We ran r2SCAN on the (100) surface plane of TaSiP (space group No. 129) (5.1 Å film) and found that its DOS near E_F (about ±0.2 eV) is 0.754 states/eV per atom.
When a titanium atom occupying a tin lattice site in copper mercury tin telluride Cu₂HgSnTe₄ (space group No. 121) (1 in 4) is calculated with HISS+SOC, the calculated largest spacing between adjacent energy levels near the Fermi level is 0.859 eV and the calculated HOMO-LUMO energy gap ΔE_HL is 0.859 eV.
When a tellurium atom occupying a selenium lattice site (next to 4 Cd) in ZnCd₂S₂Se (space group No. 146) (1 in 4) is calculated with HSE06, the calculated largest spacing between adjacent energy levels near the Fermi level is 1.671 eV and the calculated HOMO-LUMO energy gap ΔE_HL is 1.671 eV.
When a beryllium atom occupying an indium lattice site in Pd-In compound Pd₃In (space group No. 221) (1 in 8) is calculated with HSE06, the DOS near E_F (about ±0.4 eV) is 0.555 states/eV per atom.
We ran rVV10 on RuPt2O6 (space group P-31m) and found that its formation energy from the elements is -0.69 eV atom⁻¹.
When ordered Hf₂.₅Zr₀.₅Cu₅ (space group No. 107) is calculated with MACE-MPA-0 (machine-learned potential), the polycrystalline shear modulus in the Voigt-Reuss-Hill approximation is 40.26 GPa, the aggregate Young's modulus Y (VRH) is 108.7 GPa, the largest normal-mode wavenumber at the simulation cell's Brillouin-zone center is 171.5 cm^-1, the mixing energy relative to Zr₃Cu₅ and Hf₃Cu₅ in the P4/mmm structure is -1.111 meV per atom, the Poisson's ratio (Voigt–Reuss–Hill average) is 0.350 and the polycrystalline P-wave velocity is 4.036 km s⁻¹.
We ran HSE03 on a (100) film of Y2HfGa2 (about 14 Å thick (on the ordered crystal's own axes), with In for the outermost Ga) and found that its DOS near E_F (about ±0.2 eV) is 0.844 states/eV per atom.
We ran r2SCAN on the (110) surface plane of molybdenum gallium oxide MoGaO₄ (space group No. 109) (4.6 Å film) and found that its max. atomic spin moment m_s is 0.520 μ_B.